Calculated properties

Calculations on (100) cleavage with As replacing Cu atoms at the fracture plane in Cu (copper) (space group No. 225) (Γ_As = 3.92 nm⁻² (1 per 4 primitive 2D cells), cell charge q = 0, cleaved between atomic planes spaced by 1.79 Å) with r²SCAN (remark: this method missed its lab check) yield a change in the relaxed work of separation per As atom (its segregation energy from the crystal to the new surface, negative if it embrittles) of -1.22 eV and a relative change in the relaxed work of separation (from the pure crystal's) of -22.0 %.